Calculated properties

Within ωB97X-D3(BJ), the gas-phase addition MoO2Cl2 + CH4 → Mo(CH3O)(OH)Cl2 is found to have a Hirshfeld charge at the Mo center of the product of 0.75 e and a Hirshfeld charge at the C center of the product of -0.02 e.
the gas-phase reaction MoH2Cp2 + cyclo[OSiH2OSiH2] → MoH(OSiH2OSiH3)Cp2 (second reactant: a molecular model of a siloxane ring of two Si; surface modeled: silica) was studied in ωB97X-D3(BJ), where its Hirshfeld charge at the Mo center of the product equals 0.51 e and its net atomic charge on the product's reaction-site Si from Hirshfeld population analysis equals 0.38 e.
Within ωB97X-D3(BJ), the gas-phase oxidative addition of SiH4 to MoI4 to form MoH(SiH3)I4 (remark: a species has a lower, rearranged form) is found to have a Hirshfeld charge at the Mo center of the product of 0.34 e.
vapor-phase BH3 addition to MoOF4 producing MoH(BH2O)F4 was studied in ωB97X-D3(BJ) (remark: a species has a lower, rearranged form), where its Hirshfeld charge at the Mo center of the product equals 1.05 e and its Hirshfeld charge at the B center of the product equals 0.23 e.
the gas-phase reaction MoOCl4 + Si(OH)2(OSiH3)2 → Mo(OSi(OH)(OSiH3)2)(OH)Cl4 (second reactant: a molecular model of a geminal silanol; surface modeled: silica) was studied in ωB97X-D3(BJ), where its Hirshfeld charge at the Mo center of the product equals 0.86 e.
the gas-phase oxidative addition MoCp(CO)(NO) + CH3OH → MoH(CH3O)Cp(CO)(NO) was studied in ωB97X-D3(BJ), where its Hirshfeld charge at the Mo center of the product equals 0.51 e.
vapor-phase Si2H6 addition to MoO2F2 producing MoO(SiH3O)(SiH3)F2 was studied in ωB97X-D3(BJ), where its Hirshfeld charge at the Mo center of the product equals 0.91 e and its net atomic charge on the product's reaction-site Si from Hirshfeld population analysis equals 0.42 e.
the insertion reaction MoO2I2 + SiH2 → MoO2(SiH2I)I in the gas phase was studied in ωB97X-D3(BJ) (remark: a species has a lower, rearranged form; the bond is only partly broken in the product), where its Hirshfeld charge at the Mo center of the product equals 0.64 e and its Hirshfeld charge at the Si center of the product equals 0.20 e.
Within ωB97X-D3(BJ), vapor-phase SiH2Cl2 addition to MoO2Br2 producing MoO(SiH2ClO)Br2Cl is found to have a Hirshfeld charge at the Mo center of the product of 0.82 e and a Hirshfeld charge at the Si center of the product of 0.41 e.
the insertion reaction MoO2Cl2 + SiCl2 → MoO2(SiCl3)Cl in the gas phase was studied in ωB97X-D3(BJ) (remark: a species has a lower, rearranged form), where its Hirshfeld charge at the Mo center of the product equals 0.77 e and its Hirshfeld charge at the Si center of the product equals 0.21 e.
Within ωB97X-D3(BJ), the gas-phase reaction MoOCl4 + Si(NH2)(OSiH3)3 → Mo(NHSi(OSiH3)3)(OH)Cl4 (second reactant: a molecular model of an amino group on oxide; surface modeled: silicon oxynitride) is found to have a Hirshfeld charge at the Mo center of the product of 0.81 e.
Within ωB97X-D3(BJ), the gas-phase reaction MoF6 + cyclo[CH2SiH2CH2SiH2] → Mo(CH2SiH2CH2SiH2F)F5 (second reactant: a molecular model of a carbosilane ring of two Si; surface modeled: a low-k organosilicate) is found to have a Hirshfeld charge at the Mo center of the product of 1.05 e and a net atomic charge on the product's reaction-site Si from Hirshfeld population analysis of 0.42 e.
vapor-phase BCl3 addition to MoOF4 producing Mo(BCl2O)ClF4 was studied in ωB97X-D3(BJ), where its Hirshfeld charge at the Mo center of the product equals 1.06 e and its Hirshfeld charge at the B center of the product equals 0.24 e.
Within ωB97X-D3(BJ), the gas-phase reaction MoOCl4 + Si(OOH)(OSiH3)3 → Mo(OOSi(OSiH3)3)(OH)Cl4 (second reactant: a molecular model of a hydroperoxide; surface modeled: silica) is found to have a Hirshfeld charge at the Mo center of the product of 0.81 e.
Within ωB97X-D3(BJ), vapor-phase CH3OH addition to MoOCl3 producing Mo(CH3O)(OH)Cl3 is found to have a Hirshfeld charge at the Mo center of the product of 0.79 e.
the gas-phase addition MoOCl3 + BH3 → MoH(BH2O)Cl3 was studied in ωB97X-V, where its Hirshfeld charge at the Mo center of the product equals 0.67 e and its Hirshfeld charge at the B center of the product equals 0.23 e.
Within ωB97X-D3(BJ), the gas-phase reaction MoO2Br2 + SiH3OH → MoO(OSiH3)(OH)Br2 (second reactant: a molecular model of a lone silanol, in its smallest model; surface modeled: silica) is found to have a Hirshfeld charge at the Mo center of the product of 0.89 e.
Within ωB97X-D3(BJ), vapor-phase CH3OH addition to MoO2I2 producing MoO(CH3O)(OH)I2 is found to have a Hirshfeld charge at the Mo center of the product of 0.81 e.
the gas-phase reaction MoOCl4 + B(OH)(OSiH3)2 → Mo(OB(OSiH3)2)(OH)Cl4 (second reactant: a molecular model of boron's hydroxyl; surface modeled: silica) was studied in ωB97X-D3(BJ), where its Hirshfeld charge at the Mo center of the product equals 0.86 e.